Computed values

DFT-r2SCAN run on metal-to-metal interface of bcc W(110) with an interfacial S dose of 12.3 × 10¹⁴ at/cm², lower layer first, close-packed rows parallel (remark: an idealized interface) finished: average Bader charge per S atom in the interlayer = -0.83 e, nearest-neighbor S-W distance (shortest) = 2.38 Å
r2SCAN ΔSCF on r2SCAN+rVV10 geometries run on bare α-Al2O3(0001), surface Al atom (bonded to H and 3 O; 0.6 Å above the adsorbate-free surface's top heavy atom) beside reacted trisilylamine (split into H8NSi3 (on Al and O) and H (on Al)), coverage 0.73 per nm² (remark: its lab check passed, but had no case like this; its calibration, in a metal, may not carry over; other products may be lower) finished: Al 2p3/2 core ionization energy (relative to the vacuum level of the surface with no adsorbate, calibrated using one experimental peak) = 77.63 eV
ωB97X-D3(BJ) run on the gas-phase oxidative addition Ru(chd)(CO)2 + HCl → RuH(chd)Cl(CO)2, chd: 1,3-cyclohexadiene finished: entropy of the singlet transition state for step 1 of 2 relative to the separated reactants at 298 K and 1 bar = -139.3 J/(mol K), zero-point correction to the barrier measured from the separated reactants for step 1 of 2 on the singlet pathway = 2.8 kJ/mol
DFT-HSE06 run on nitrogen-on-oxygen substitutional defect in InGaZnO4 (amorphous, 3 K/ps cooling), mean of the values at the individual sites (remark: a learned potential made the glass; not checked against measurements, and a related check on crystals missed) finished: reaction energy for filling the oxygen vacancy with ½N2 (charge state 0 → -1, Fermi level at the CBM, negative if favorable) = 0.10 eV, reaction energy for filling the oxygen vacancy with ½N2 (charge state +2 → -1, Fermi level at the CBM, negative if favorable) = -0.20 eV
transition-state theory on optB88-vdW//r2SCAN+rVV10 run on amorphous HfO2 with 6.7 OH per nm², reaction Hf(NMe2)4 → HfC8H24N4(H)* (in which the surface's O-H bond parts, with what it took from the surface in brackets; Hf(NMe2)4 = tetrakis(dimethylamido)hafnium) at a full inhibitor layer of (diethylamino)trimethylsilane (bound by SiMe3(NEt2) + H* → SiC3H9* + C4H11N; 2.5 per nm²), 1.19 nm² cell, gas at 10 Pa (remark: not checked against measurements; a product has no bond to the surface, and might desorb; one patch of a glass that a learned potential made; the product can fall back, so it assumes a further step that takes 1 s; with estimated vibrations) finished: log10 of the net turnover frequency in s⁻¹ at 150 °C, neglecting competing reactions = -10.2, log10 of the net turnover frequency in s⁻¹ at 250 °C, neglecting competing reactions = -12.2, log10 of the net turnover frequency in s⁻¹ at 350 °C, neglecting competing reactions = -13.6
rev-vdW-DF2//r2SCAN+rVV10 run on C2H6 adsorbed on Si(111) with monolayer CH3 termination of the top Si atoms, associative (non-dissociative) adsorption at 0.87 nm⁻² (remark: not checked against measurements) finished: adsorption energy, negative when adsorption is favourable = -0.15 eV
PBE0-D3(BJ)/SMD//B3LYP-D4 with 12 explicit outer waters run on the aqueous equilibrium [Ru(H2O)6]²⁺ + C2H4NO2⁻ ⇌ [Ru(C2H4NO2)(H2O)4]⁺ + 2 H2O, ligand, in any protonation state: glycinate (remark: the same calculation in ωB97M-V/SMD missed its lab check; the method's mean absolute error on like measurements is 2.2 log units; a structure keeps a stray imaginary mode) finished: log K for binding at 25 °C = 12.3
RPBE + harmonic transition-state theory on rescaled r2SCAN geometries and vibrations run on copper (Fm-3m), hydrogen interstitial migration, quantum tunnelling not included (remark: the same calculation in r2SCAN missed its lab check on activation energies) finished: log₁₀[D(100 °C)/(m² s⁻¹)] = -11.3, log₁₀[D(400 °C)/(m² s⁻¹)] = -9.0, log₁₀[D(800 °C)/(m² s⁻¹)] = -8.0, apparent activation energy of the diffusion coefficient at 400 °C = 0.37 eV, log₁₀ of the diffusivity prefactor in m²/s at 400 °C = -6.2
rev-vdW-DF2 on r2SCAN+rVV10 geometries run on a-SiN:H with 20 at.% H (Si44N62H26 model), reaction Si-N + H2S → Si-SH + H-N of one molecule with one Si-N bond, one site selected as typical, initial bond length 1.77 Å, attacked Si linked to 1 H and 3 N, leaving-group N to 3 Si at 106° and 126° to the bond being broken (remark: the same calculation in r2SCAN+rVV10 missed its lab check on reaction energies; the glass is a bond-switching model; other bonds change too) finished: reaction energy ΔE referenced to the isolated molecule and the bare glass, negative if favorable = 1.97 eV
HSE06 on r2SCAN geometries run on InN (P63mc), Ga on In's site at the I2 stacking fault on (0001), charge 0 (remark: not checked against measurements) finished: ΔE_seg (site adjacent to the fault plane, nearest position, negative = segregation favored) = 0.024 eV, ΔE_seg (most favorable site near the fault, negative = segregation favored) = -0.001 eV
rev-vdW-DF2 run on parallel-stacked 3-layer WS2 with an AbA BcB AbA sequence, stacking sequence read from the bottom up, capital letters denote anions (remark: not checked against measurements) finished: lattice constant (fixed at the monolayer value) = 3.170 Å, binding energy per pair of adjacent layers = 22.44 meV/Å², dipole potential step (upper vacuum relative to lower vacuum) = 0.0 mV, perpendicular 2D polarization P_⊥ (positive from bottom to top) = 0.000 pC/m
TASK run on stack of amorphous HfO2 on monolayer MoS2, heterointerface 1 (remark: one small model of the interface; the same calculation in HSE06 missed its lab check) finished: valence band offset (VBM of monolayer MoS2 less that of amorphous HfO2) = 0.36 eV, conduction band offset (CBM of amorphous HfO2 less that of monolayer MoS2) = 3.20 eV